r2SCAN+rVV10 predicts that the reaction AlMe2(OiPr) → AlMe(OiPr)* + Me* (AlMe2(OiPr) = isopropoxodimethylaluminium) at a full inhibitor layer of (dimethylamino)trimethylsilane (bound by SiMe3(NMe2) → SiC5H14N* + ½ H2; 1.9 per nm²), less one molecule per cell, on bare (0001) face of ruthenium (1.57 nm² periodic slab model) (remark: an unconfirmed saddle) has a q_Bader of the reacting Ru atom at the transition state of -0.04 e, a q_Bader of the reacting Al atom at the transition state of 2.18 e and a q_Bader of the reacting C atom at the transition state of -0.41 e.